GeRu₄V₃ (R3̄m) by r2SCAN+SOC → MAE/V 0.18 MJ/m³, magnetic anisotropy energy (MAE) 0.12 meV per magnetic atom, μ₀H_K 2.2 T, magnetic hardness parameter 2.30, theoretical maximum energy product 8 kJ/m³
LaFeGe2 (Cmmm) by r2SCAN+SOC → MAE/V 0.24 MJ/m³, magnetic anisotropy energy (MAE) 0.12 meV per magnetic atom